First-principles data

When the F_i-H_i associate in bixbyite In2O3 (charge +1, spin 1/2, about C1 symmetry, nucleus: In with 5 O at 2.10 to 2.21 Å and 1 F at 2.14 Å, 4.38 Å from the atom with the most spin) is calculated with PBEsol on HSE06 geometries (remark: the defect's images may have set the spin's place), the indium-115 quadrupole coupling constant eQV_zz/h is 226 MHz and the net unpaired spin inside the atomic Voronoi polyhedron is 0.003 electrons.